| crystal | space group | theory | remark | Ga4P3As–Al4P3As mixing energy (Amm2 endmembers as reference) [meV/atom] |
|---|---|---|---|---|
| Ga2Al2P3As | Amm2 | DFT-r2SCAN | doubtful: it includes the strain energy of another functional's geometry | 3.666 |